Calculated properties

NiAgCu₂ (I4̄m2) by MACE-MPA-0 (machine-learned potential) => formation enthalpy 0.14 eV atom⁻¹
hexagonal Na3Bi (P63/mmc) by LAK (remark: doubtful: it includes the strain energy of another functional's geometry) => formation enthalpy -0.41 eV atom⁻¹; vs observed: formation enthalpy = -45.5 kcal/mol (hexagonal, 298 K)
Ba2SrZr3O9 (P-3m1) by DFT (PBEsol) (remark: doubtful: it includes the strain energy of another functional's geometry) => formation enthalpy -3.36 eV atom⁻¹
Hf4Sc2FeSb2 (Amm2) by DFT (PBEsol) => formation enthalpy -0.47 eV atom⁻¹
HfZrBr₂Cl₆ (P1) by PBE+D3(BJ) => formation enthalpy -1.86 eV atom⁻¹
SnGeSc₂Sb₂S₈ (C222) by PET-MAD-S 1.6 (machine-learned potential) => formation enthalpy -0.86 eV atom⁻¹
NbNO (C2/m) by DFT (PBEsol) (remark: doubtful: it includes the strain energy of another functional's geometry) => formation enthalpy -1.81 eV atom⁻¹
SnGe₂Te₃ (Cm) by DFT (PBE) => formation enthalpy -0.14 eV atom⁻¹
HfSnSiGeO₈ (I4̄) by DFT (PBE) (remark: doubtful: it includes the strain energy of another functional's geometry) => formation enthalpy -2.29 eV atom⁻¹
TaMo₃S₈, isolated sheet by revPBE (remark: doubtful: it includes the strain energy of another functional's geometry) => formation enthalpy -0.85 eV atom⁻¹
MoReS₄ (Cm) by SevenNet-0 (machine-learned potential) (remark: doubtful: it includes the strain energy of another functional's geometry) => formation enthalpy -0.61 eV atom⁻¹
BaGa₅ (P6/mmm) by DFT (r2SCAN) => formation enthalpy -0.29 eV atom⁻¹